DFT results

r2SCAN+rVV10 run on free-standing (010) slab of monoclinic (P21/c) HfO2 with 6 cation layers, with 3 H2O taken up on each face per 26 Å² cell (remark: not checked against measurements) finished: average QTAIM charge of surface H2O without cation coordination = -0.01 e
DD-PBE0 run on a-InGaZnO4 (cooled at 270 K/ps) with interstitial O, at a site where it rests at charge 0 as a peroxide ion, with O bonded to In at 2.16 Å, In at 2.19 Å, Zn at 2.37 Å, and O bonded to Zn at 1.96 Å, Zn at 2.06 Å (remark: a learned potential made the glass; not checked against measurements, and a related check on crystals missed; a single hole may be bound too weakly; one site in one model; a lower form of another sort isn't counted) finished: effective correlation energy U_eff = -1.03 eV
PBE0-D3(BJ)/SMD//B3LYP-D4 run on NH3-assisted hydrolysis of the Si–H bond of the silicon cluster model SiH(SiH3)2-H in aqueous solution, 3 further explicit waters, etchant at 1 mol/L, associative path (remark: this method missed its lab check) finished: ΔG‡(25 °C, largest rise from reactants or any earlier minimum) = 83.7 kJ/mol, log₁₀(k_TST/s⁻¹) per bond (25 °C, [etchant] = 1 M) = -1.9
PBE0-D3(BJ)/SMD//B3LYP-D4 run on the aqueous cleavage of the Si-N bond of Si(OPO(OH)2)(OH)2-NHSiH3 (a cluster model of nitride in phosphoric acid) by water, 3 further explicit waters, in pure water, associative path (remark: this method missed its lab check; the change with temperature is unreliable; ωB97M-V's Si-N barriers are far below those from measured etch rates) finished: log10 of the reaction rate per bond in 1/s from the Eyring equation for pure water at 80 °C = 6.7, log10 of the reaction rate per bond in 1/s from the Eyring equation for pure water at 160 °C = 7.7
r2SCAN+rVV10 on rescaled rev-vdW-DF2 geometries run on out-diffusion of O at the tetragonal MoSi2(112) surface with Si termination, 1.2 O atoms/nm², from its most stable site 2.15 to 4.3 Å deep to that up to 2.15 Å deep (remark: not checked against measurements) finished: ZPE-uncorrected overall barrier = 0.31 eV
r2SCAN with semicore states run on amorphous In-Ga-Zn oxide (In:Ga:Zn = 2:1:1), O atom (bonded to 2 In and 1 Zn at 1.88 to 2.07 Å), defect-free, quenched sample 5 (remark: such values missed their lab check; a learned potential made the glass) finished: ¹⁷O NMR quadrupolar coupling parameter C_Q = 4.70 MHz
r2SCAN with semicore states run on amorphous multicomponent oxide with In, Ga and Zn cations in a mole ratio of 1:1:2, O atom (bonded to 2 Ga and 1 Zn at 1.80 to 1.96 Å), defect-free, quenched sample 5 (remark: such values missed their lab check; a learned potential made the glass) finished: ¹⁷O NMR quadrupolar coupling parameter C_Q = 5.87 MHz
RPBE//r2SCAN+rVV10 run on initially bare Al(110), after adsorbing 6.7 I per nm², reaction HI(g) → I(surface) + 1/2 H2(g), 0.90 nm² cell (remark: r2SCAN+rVV10 missed its lab check) finished: average reaction energy from zero to this coverage = -1.00 eV
RPBE//rev-vdW-DF2 run on C2H6* → C2H5* + H* step on the Si-terminated IrSi(011) slab (axes b < a < c) finished: transition-state energy referenced to the vapour-phase reactant = 1.38 eV
LDA on r2SCAN+rVV10 geometries run on unsupported (010) nanosheet comprising 6 cationic layers of orthorhombic Pca21-Hf0.5Zr0.5O2, polar axis c, Hf and Zr in alternate planes, with 1 × (O replaced by 2 F) on each face per 27 Å² cell (remark: not checked against measurements) finished: surface energy per unit area (mean of both faces, relative to the crystal and free HF and H2O at 0 K) = 0.45 J/m², E_form referenced to monoclinic P21/c bulk and free molecular HF and H2O at 0 K = 167.0 meV per cation, bulk energy difference ΔE, parent phase minus monoclinic (P21/c) phase = 43.3 meV per cation, reaction energy relative to the bare film per O replaced by 2 F, consuming HF and releasing H2O (negative if favorable) = -2.614 eV, magnitude of the vacuum-level step across the film = 0.01 eV
r2SCAN run on PtAl (P2_13, #198), Al–vacancy pair on the Pt sublattice (remark: this method missed its lab check on diffusion in compounds) finished: E_mig = 2.52 eV, Ea of diffusion including the defect formation energy, stoichiometric compound at 300 °C = 6.40 eV
ωB97M-V//ωB97X-D3(BJ) run on gas-phase dissociation InCl3(py)⁺ → InCl2(py) + Cl⁺, py: pyridine (remark: not checked against measurements) finished: energy change on dissociation at 0 K = 7.34 eV
RPBE + dilute-defect thermodynamics run on VSi2 (P6222), interstitial Si (remark: not checked against measurements) finished: effective E_f of the defect in stoichiometric material at low T = 4.40 eV
r2SCAN run on alpha-aluminum fluoride, Ta in an interstitial position (Ta_i) (remark: a lower state may be missing; the spin is unsure) finished: no. of unpaired e⁻ (charge +5) = 0.0, no. of unpaired e⁻ (charge +4) = 1, no. of unpaired e⁻ (charge +2) = 1, no. of unpaired e⁻ (charge +1) = 2, no. of unpaired e⁻ (charge 0) = 1, no. of unpaired e⁻ (charge -1) = 0.0
r2SCAN+rVV10 run on Zn on W's site in free-standing monolayer 2H-WS2 (remark: not checked against measurements) finished: formation energy of the neutral defect relative to bulk hcp Zn and bulk bcc W = 5.06 eV
harmonic transition-state theory on RPBE//rev-vdW-DF2 run on Langmuir–Hinshelwood step Al(CH3)3Cl* + WOCl3* → Al(CH3)2Cl* + WO(CH3)Cl3* on W(110) (remark: a bond is so stretched that an adsorbate may be little more than its pieces; the barrier may be far too high, as the path may not begin at the reactant's lowest pose; only an estimate, as no saddle converged; further bonds break past the saddle) finished: log₁₀(k1/s⁻¹), forward step, per site with θ = 1 for each adsorbed reactant, T = 200 °C = -17.7, log₁₀(k1/s⁻¹), forward step, per site with θ = 1 for each adsorbed reactant, T = 300 °C = -12.1, log₁₀(k1/s⁻¹), forward step, per site with θ = 1 for each adsorbed reactant, T = 400 °C = -8.1
r2SCAN-D4//ωB97X-D3(BJ) run on gas-phase dissociative ionization e⁻ + tBu-amd → (CH3)2CNC(CH3)NC(CH3)3 + CH3⁺ + 2 e⁻, parent molecule: the neutral radical of the N,N'-di-tert-butylacetamidinato ligand (remark: not checked against measurements) finished: thermochemical threshold at 0 K = 10.82 eV
unimolecular rate theory on CCSD(T)//PBE0-D3(BJ) run on gaseous CH2CHNH2, 10 Pa in 100 Pa of N2 (remark: the same calculation in ωB97M-V missed its lab check on main-group rates; faster routes may be missing) finished: log10 of an upper bound on the total one-step unimolecular decomposition rate in s⁻¹ at 100 °C = -35.3, log10 of an upper bound on the total one-step unimolecular decomposition rate in s⁻¹ at 200 °C = -24.4, log10 of an upper bound on the total one-step unimolecular decomposition rate in s⁻¹ at 300 °C = -17.3, log10 of an upper bound on the total one-step unimolecular decomposition rate in s⁻¹ at 400 °C = -12.3, temperature for an upper-limit total one-step unimolecular decomposition rate of 0.01 s⁻¹ = 800 °C
ωB97M-V//ωB97X-D3(BJ) run on gas-phase dissociative ionization e⁻ + MoCpMe → MoCp + CH3⁺ + 2 e⁻ (remark: not checked against measurements) finished: thermochemical threshold at 0 K = 12.77 eV
RPBE//rev-vdW-DF2 run on reaction Ru(cyclo[C(CHCH3)CHCHCHCH])* → Ru* + cyclo[C(CHCH3)CHCHCHCH]* on Ru/Si-terminated CsCl-type RuSi(110) (remark: this method puts whole depositions too far uphill) finished: reaction energy for separately adsorbed reactants and products = 1.50 eV
PBEsol run on B segregant at the coincidence interface between Mo(110) and β-Si3N4(0001), one solute atom per 1.05 nm², matched at 15:2 surface cells, rotated by 19.5°, Si3N4 strained by 3.6% and 1.5% (remark: not checked against measurements; an idealized interface, with no sites tried inside the Si3N4) finished: minimum segregation energy over all sites, relative to an interstitial site in bulk Mo (negative if bound) = -1.47 eV
r2SCAN+rVV10 run on amorphous SiO2 with 4.1 OH per nm², reaction O-H* + O-TaCl4* → (O)2TaCl3* + HCl (later ligand exchange; following O-H* + TaCl5 → O-TaCl4* + HCl; the grafted Ta is bonded to one O and one OH of the surface), 1.45 nm² cell (remark: one patch of a glass that a learned potential made; the saddle may be that of another motion) finished: zero-point vibrational energy correction to the barrier height = -0.11 eV
rev-vdW-DF2//r2SCAN+rVV10 run on adsorbate-free Si(001)-(2×1), reaction InCl3(g) → InCl2* + Cl* (dissociative adsorption; the two halves go to neighbouring atoms of two dimers in one row) at whichever two nearby dimer atoms give the lowest path (bare Si and bare Si), 2.36 nm² cell (remark: r2SCAN+rVV10 missed its lab check on barriers; a barrierless path may exist; a higher saddle may lie on the way; a lower path may exist; a spin crossing wasn't calculated; a state with two lone dangling bonds may have a lower, spin-polarized form; its electronic state is in doubt; other bonds change too; the path was followed in a higher electronic state; the saddle covers only a later part of the step; the saddle may be that of another motion) finished: backward reaction barrier = 0.19 eV
detailed balance with unit sticking on r2SCAN+rVV10//rev-vdW-DF2 run on SiF2I2 on Si-terminated tetragonal WSi2(112) (remark: the same calculation in rev-vdW-DF2 missed its lab check on binding energies) finished: lg(k_des/s⁻¹) at T = 200 °C = 11.7, lg(k_des/s⁻¹) at T = 300 °C = 12.5, lg(k_des/s⁻¹) at T = 400 °C = 13.1